{"compound": "Ti3Cu4Al2", "space_group": "P-3m1", "method": "PBEsol+DMFT", "calculated energy gap [eV]": 0.0}
{"compound": "Pd2InGa", "space_group": "P63/mmc", "method": "HSE06", "calculated energy gap [eV]": 0.0}
{"compound": "CrCo5As", "space_group": "P4/mmm", "method": "r²SCAN", "remark": "doubtful", "DOS near E_F (about ±0.4 eV) [states/eV per atom]": 0.887, "degree of spin polarisation around E_F [%]": -73.79, "largest local spin magnetic moment μ_spin [μB]": 2.423}
{"compound": "Ta2MoIr3", "space_group": "Pmc21", "method": "MS1", "remark": "doubtful: it includes the strain energy of another functional's geometry", "ΔH_mix relative to MoIr (Pmma) and TaIr (Pmma) [meV/atom]": -24.12}